At the B3LYP-D4/C-PCM with no outer waters level, aqueous [NiCl4(H2O)2]²⁻ (octahedral, triplet) (remark: a species may have a lower form) shows a d_min(Ni–Cl) of 2.407 Å, a longest Ni–Cl bond length of 2.505 Å and a r(Ni–O_water) of 2.205 Å.